Calculated properties

otherwise H-passivated InN(0001) slab with the 2×2 N-adatom structure, reaction Cl* → Cl(g) (desorption of a radical) at a surface In atom, 1.30 nm² cell / r2SCAN+rVV10 / length of the In-Cl bond before it breaks 2.43 Å